First-principles data

Crystal & Symmetry & Functional & E(VB) − E(VB−1) [eV] \\
\hline
RbBaTaS$_4$ & Pnma & r2SCAN+rVV10 & 0.00 \\